Task: estimate the PBEsol+SOC result for tetragonal cobalt aluminum carbide (Co8Al3C) (space group P422).
Answer: net spin moment 0.69 μB per atom